First-principles data

orthorhombic MgZn2Te3 [Pmn2_1] | r2SCAN+D4 | calculated electronic band gap 2.07 eV
rhombohedral ordered Hg0.2Mg0.8S0.4Te0.6 [R3m] | DFT (r2SCAN) | ρ_calc 4.207 g cm⁻³ | average distance from each atom to its closest neighbor 2.601 Å | unit-cell edge length a 4.360 Å | c-axis length 53.57 Å | mean distance d_avg of the 4 nearest atoms from the Mg site 2.654 Å
rhombohedral SrAg2Se2 [R-3m] | N12 | average volume per atom 23.4 Å³ per atom
Sr2HgO3 [R-3m] | DFT (PBEsol) | m_h* (harmonic average over directions) 1.169 mₑ | Hill shear modulus 17.24 GPa | VRH Young's modulus 48.01 GPa | C11 102.6 GPa | C12 44.63 GPa